PtAu2 (C2/m), -2.4% uniaxial strain along [100] | r2SCAN | longest distance from Au to its first shell of neighbours: 2.941 Å | mean transverse strain: 1.300 %
SrLaAuSTe2 (Cmcm), -0.8% biaxial strain in the (001) plane | r2SCAN | longest distance from Au to its first shell of neighbours: 2.763 Å | strain normal to the (001) plane: 0.519 %
AuAsO2 (P2_1/m), -0.8% biaxial strain in the (001) plane | PBEsol | longest distance from Au to its first shell of neighbours: 2.064 Å | strain normal to the (001) plane: 0.965 %
AuNO2F6 (P2/m), at 1 GPa | r2SCAN+D3(BJ) | longest distance from Au to its first shell of neighbours: 1.907 Å | change in volume: -4.402 %